Calculated properties

When BaGePtSn<sub>2</sub> (I4mm, tetragonal) is calculated with r2SCAN, the resistivity times mean free path along worst axis is 26.3 ×10⁻¹⁶ Ω m². We ran r2SCAN on La2PdPt3Sn4 (P-4m2) and found that its formation energy is -1.0 eV/atom. We ran r2SCAN+rVV10 on CoTe<sub>2</sub>Ti (Cmce, orthorhombic) and found that its plasma frequency is 1.30 eV, its rms Fermi velocity is 2.62 ×10⁵ m/s, its resistivity times mean free path is 88.6 ×10⁻¹⁶ Ω m², its lowest plasma frequency is 0.55 eV, its highest plasma frequency is 1.71 eV and its resistivity times mean free path along best axis is 51.8 ×10⁻¹⁶ Ω m². We ran r2SCAN on Ca<sub>2</sub>Ga<sub>2</sub>Ir (C2/c, monoclinic) and found that its plasma frequency is 3.15 eV, its rms Fermi velocity is 3.64 ×10⁵ m/s, its resistivity times mean free path is 19.6 ×10⁻¹⁶ Ω m², its lowest plasma frequency is 2.73 eV, its highest plasma frequency is 3.60 eV and its resistivity times mean free path along best axis is 16.3 ×10⁻¹⁶ Ω m².